Calculated properties

We ran r2SCAN+rVV10 on Be2HgTe3 (Cc) and found that its volume per atom is 25.8 A^3/atom.